First-principles data

(cyclopentadienyl)tris(dimethylamido)hafnium adsorbed on a full inhibitor layer of pivalic acid (bound by tBuCOOH + OH* → C5H9O2* + H2O; 2.8 per nm²), less one molecule per cell, on amorphous SiO2 with 4.1 OH per nm² (1.45 nm² cell, gas at 10 Pa) was studied in transition-state theory on r²SCAN+rVV10 (remark: not checked against measurements; one patch of a glass that a learned potential made; the slab has a lower form; with estimated vibrations), where its log10 of the equilibrium site occupancy (fraction of sites) by the intact molecule at 250 °C, neglecting reactions equals -6.4.
the AlN(101̄0) surface carrying 19.4 adsorbed fluorine atoms per nm², with no adsorbates beforehand (surface area of 0.93 nm² per cell) was studied in HSE06//r²SCAN+rVV10 (remark: a rebuilt layer, which a real surface needn't reach), where its valence band maximum of the slab's upper half relative to vacuum equals -7.68 eV and its E_LUMO − E_vac for the upper half of the slab equals -3.26 eV.
Within r²SCAN+rVV10, the etch step *Ga + *OH + HF(g) + HF(g) → *Ga-F + HF(g) + H2O(g) (HF turning OH into H2O, with a second HF as the proton's relay, with its F going to Ga) on amorphous InGaZnO₄ surface with an OH density of 6.9 nm⁻² (surface area of 1.16 nm² per cell) (remark: one patch of a glass that a learned potential made; the surface is metastable, as it has a lower form) is found to have a new gallium–fluorine bond length in the product of 1.75 Å.
an extra H atom in amorphous Mo2C (in one cell, at the highest saddle of the easiest endless path, with nearby atoms Mo 1.78, Mo 1.87, Mo 1.89 Å away, without zero-point energy) was studied in RPBE on rescaled r²SCAN geometries (remark: not checked against measurements; for H in metallic glasses such barriers are mostly above the measured ones; a learned potential made the glass), where its energy barrier to permeation per permeating atom measured from gas-phase H₂ equals 0.64 eV and its diffusion activation energy equals 0.57 eV.
Slip by [100] on (010) in NbP (space group I41md) (between atomic planes 1.67 Å apart) was studied in LDA on r²SCAN geometries (remark: not checked against measurements), where its γus (normal relaxation only) equals 2755 mJ/m².
Within r2SCAN, Ti at the Σ11 (113)[1-10] symmetric tilt grain boundary in fcc Al (substituting on the most compressed Al site, one solute atom per 0.93 nm²) (remark: this method missed its lab check; may depend on the cell's size) is found to have an impurity segregation energy with respect to the substitutional position in bulk Al (negative = attractive) of -0.08 eV.
Within r²SCAN molecular dynamics, one impact of a neutral 50 eV Ar atom on rearranged form of amorphous Si3N4 with F and NH (incident along the normal, on a line that passes 1.77 Å from H 0.7 Å above the top and 1.30 Å from N at the top, slab at 0 K, depths below the host's highest atom, negative above it) (remark: the total energy wasn't well conserved; one trajectory, not a mean; a learned potential made the glass) is found to have a kinetic energy of the substrate at t = 25 fs of 13.56 eV, a kinetic energy of the substrate at t = 33.1 fs of 22.40 eV, a kinetic energy of the substrate at t = 58.3 fs of 16.17 eV, a kinetic energy of the substrate at t = 100.8 fs of 16.75 eV, a kinetic energy of the substrate at t = 157.3 fs of 15.98 eV and a kinetic energy of the substrate at t = 190.2 fs of 15.35 eV.
Within rev-vdW-DF2, F adatom on the Mo(110) surface with an initial F areal density of 10.7 nm⁻² (in-plane cell area 1.12 nm²) (remark: this method missed its lab check on clean surfaces; the layer rearranges into a higher form than its reference, and a lower one may exist; the layer has a lower arrangement that the search missed) is found to have an adsorption energy ΔE_ads (exothermic negative) of -4.99 eV and a shift in adsorption energy vs. the clean surface (positive if weaker) of 0.20 eV.
Within HSE06 ΔSCF on r²SCAN+rVV10 geometries, an N atom (bonded to 2 C and Al; one of 2 alike) of intact adsorbed Al(NMe2)3 on OH-terminated amorphous Al₂O₃ (7.2 OH nm⁻²) (adsorbate coverage of 0.90 per nm²) (remark: not checked against measurements; one small patch, and a learned potential made the glass; the surface is metastable, as it has a lower form; at best metastable, as a reacted form is lower; a bond of the surface opens) is found to have a N 1s core-electron binding energy shift (ΔCEBE) from N bonded to 2 C and Al in an isolated Al(NMe2)3 molecule of -0.70 eV.
the reaction Al(Me-amd)* → Al* + Me-amd* on Al/Co-terminated CoAl(110) (Me-amd: N,N'-dimethylacetamidinate) was studied in optB88-vdW//rev-vdW-DF2 (remark: the same calculation in rev-vdW-DF2 missed its lab check; a much lower path may exist; DFT didn't follow the whole path), where its Ea from the adsorbed reactant equals 1.42 eV.
Interstitial Mg in Al7BN8 (space group Cm) (an ordered alloy, with the pure elements as reservoirs) was studied in rev-vdW-DF2 with HSE06 band edges (remark: a lower state may be missing; not checked against measurements), where its formation energy ΔEf with the Fermi level at the center of the bandgap equals 2.29 eV and its thermodynamically stable charge state at EF = E_VBM + Eg/2 equals 2 e.
Within ωB97X-D3(BJ), gaseous SbHCl (name: chlorohydridoantimony) is found to have a R_Sb–H of 1.707 Å, a R_Sb–Cl of 2.336 Å and a θ_Cl-Sb-H of 93 °.